First-principles data

the Cr + Nb system (two neutral atoms in free space) (energies in the center-of-mass system, collision at zero impact parameter, lowest state found) was studied in scalar-relativistic MP2 (remark: not checked against measurements; less sure, as one determinant describes the pair poorly; far from CCSD(T), as second order isn't enough), where its r$_{min}$(E = 1 eV) equals 1.375 Å and its r$_{min}$(E = 3 eV) equals 1.354 Å.